DFT results

Crystal	Case	Functional	Average N–O bond length over 3 bonds to the defect N [Å]	Total spin magnetic moment [Bohr magnetons]
A-lanthanum oxide	N(O)-Vac(La) associate, charge +4, at a 4-fold site of O, C1 symmetry	r2SCAN	1.254	0